Simulation summary

compound & symmetry & case & theory & remark & result \\
\hline
monoclinic Ni$_{3}$Cu$_{4}$(100) & C2/m, no. 12 & film thickness 5.4 Å & DFT-r2SCAN & - & workfunction 4.5 eV \\
monoclinic TaNi$_{2}$Te$_{3}$ & P2$_{1}$/m, no. 11 & free-standing 2D crystal, 1 monolayer & r2SCAN+rVV10 & - & electronic density of states near the Fermi level (within about 0.2 eV) 0.390 states/eV per atom \\
monoclinic BaGa$_{4}$O$_{7}$ & C2/c, no. 15 & neutral point defect v$_{Ga}$ (site 2 of 2), supercell size: 24 atoms & DFT-PBEsol & - & cell spin magnetic moment 3 μB; maximum atom-resolved spin moment 0.668 μB \\
tetragonal SrNi$_{2}$Si$_{2}$N & I4/mmm, no. 139 & point defect La$_{Sr}$, 1 out of 5 & r2SCAN+SOC & doubtful: it includes the strain energy of another functional's geometry & substitution energy E$_{sub}$ -0.9 eV \\